Calculated properties

compound & case & functional & remark & principal ²⁹Si hyperfine value (smallest in size) [MHz] & principal ²⁹Si hyperfine value (middle in size) [MHz] & principal ²⁹Si hyperfine value (largest in size) [MHz] \\
\hline
diamond cubic Si & nearest-neighbor Pt$_{\mathrm{Si}}$–B$_{\mathrm{Si}}$ pair, charge 0, spin 1/2, about C3v symmetry, nucleus: Si with 4 Si at 2.35 to 2.40 Å, 3.64 Å from the atom with the most spin, mean of 3 alike & HSE06 & the isotropic part lacks core polarization & -27.3 & -27.9 & -45.3 \\